Within one-shot HSE06 on r2SCAN+rVV10 orbitals and geometries, a free-standing (110) film of 8 cation layers cut from monoclinic (P21/c) HfO2 (with 3 HF taken up on each face per 38 Å² cell) (remark: not checked against measurements; sensitive to the arrangement of H) is found to have a shift in bulk-based ionization potential from the bare-slab value (averaged over both surfaces) of 1.83 eV. Within one-shot HSE06 on r2SCAN+rVV10 orbitals and geometries, a substrate-free Hf0.5Zr0.5O2 film with a thickness of 6 cation layers, cut parallel to the (010) plane of the polar Pca21 crystal (polar axis c, Hf and Zr in alternate planes, with 1 H2O taken up on each face per 27 Å² cell) (remark: not checked against measurements; sensitive to the arrangement of H) is found to have a shift in bulk-based ionization potential from the bare-slab value (averaged over both surfaces) of -0.85 eV. a free-standing (110) slab of monoclinic (P21/c) ZrO2 with 8 cation layers (with 2 H2O taken up on each face per 39 Å² cell) was studied in one-shot HSE06 on r2SCAN+rVV10 orbitals and geometries (remark: not checked against measurements; sensitive to the arrangement of H), where its shift in bulk-based ionization potential from the bare-slab value (averaged over both surfaces) equals -0.23 eV.